Simulation summary

At the HSE level, CdSnSiO5 (No. 15) (pressure: 16 GPa) shows a cell length a of 6.374 angstrom, a b-axis lattice constant of 8.602 angstrom, a c of 6.938 angstrom, a ρ of 6.414 g/cc, a mean distance to the closest neighbouring atom of 1.756 angstrom and a shortest center-to-vertex distance in the Si coordination polyhedron of 1.612 angstrom.

According to r²SCAN, BaIr (R-3m) has a cell length a of 4.389 angstrom, a c of 27.20 angstrom, a ρ of 7.238 g/cc and a mean distance to the closest neighbouring atom of 2.915 angstrom.

At the GGA-PBEsol level, La2PtGa (No. 38) shows a cell length a of 4.313 angstrom, a b-axis lattice constant of 4.257 angstrom, a c of 11.04 angstrom, a ρ of 8.891 g/cc and a mean distance to the closest neighbouring atom of 2.897 angstrom.

At the r²SCAN level, ScAuO2 (R-3m) (+2% biaxial strain in the (0001) plane) shows a cell length a of 3.310 angstrom, a c of 18.07 angstrom, a ρ of 7.956 g/cc, a mean distance to the closest neighbouring atom of 2.066 angstrom, a shortest center-to-vertex distance in the Au coordination polyhedron of 2.040 angstrom and a distance from Au to its farthest first-shell neighbor of 2.040 angstrom.